Simulation summary

- Pt4AgCuIn2 (P4/mmm): DFT (r2SCAN) electronic density of states near the Fermi level (within about 0.2 eV) 0.235 states/eV per atom
- Al1 Bi2 O6 Ru1 (Fm3̄m), under 8 GPa pressure: DFT (LDA) electronic density of states near the Fermi level (within about 0.2 eV) 0.436 states/eV per atom
- LiNbO3-type MnSnO₃: DFT (LDA) (remark: doubtful) electronic density of states near the Fermi level (within about 0.2 eV) 0.104 states/eV per atom
- Co2 Ni1 Si6 (I4/mmm), under uniaxial strain of -1% in the [110] direction: AM05 electronic density of states near the Fermi level (within about 0.2 eV) 0.253 states/eV per atom
- dyscrasite (Ag₃Sb) (Pmm2), under +3% shear between [001] and [010]: DFT (LDA) electronic density of states near the Fermi level (within about 0.2 eV) 0.271 states/eV per atom, Fermi-surface average of vF 9.820 10⁵ m/s, E(ε) − E(0) 1.644 meV/atom, shear stress 0.958 GPa
- Al1 In3 N2 Sb2 (Cmm2), under 2 GPa pressure: revTPSS electronic density of states near the Fermi level (within about 0.2 eV) 0.259 states/eV per atom
- S2 Se2 Sn1 W1, two-dimensional crystal: WC electronic density of states near the Fermi level (within about 0.2 eV) 0.318 states/eV per atom
- I1 N1 Ni3 Sn2 (R3m): vdW-DF-cx electronic density of states near the Fermi level (within about 0.2 eV) 0.467 states/eV per atom
- Cl3 Cu1 K1 (Pm3̄m), in the unit cell of KCdCl₃: revPBE+D3(BJ) electronic density of states near the Fermi level (within about 0.2 eV) 0.467 states/eV per atom, largest single-site spin moment (m_max) 0.000 μ_B
- ordered Sn₀.₂₅Si₀.₂₅Ge₀.₅ (R3m), under uniaxial strain of -1.2% in the [0001] direction: DFT (r2SCAN) electronic density of states near the Fermi level (within about 0.2 eV) 0.028 states/eV per atom
- S2 Ta1 Y1 (R3̄m): PW91 electronic density of states near the Fermi level (within about 0.2 eV) 0.854 states/eV per atom, Fermi-surface average of vF 3.889 10⁵ m/s
- In2CTe (R3m), -1% biaxial strain in the (0001) plane: DFT-PBEsol electronic density of states near the Fermi level (within about 0.2 eV) 0.022 states/eV per atom, E(ε) − E(0) 2.284 meV/atom, average in-plane stress (σxx + σyy)/2 (tensile > 0) -1.454 GPa